When benzotriazole adsorbed on W(110), with half a layer of O in threefold hollows (2×1) (coverage 0.88 per nm², intact) is calculated with rev-vdW-DF2, the d_min(N_ads-W_surf) is 2.09 Å.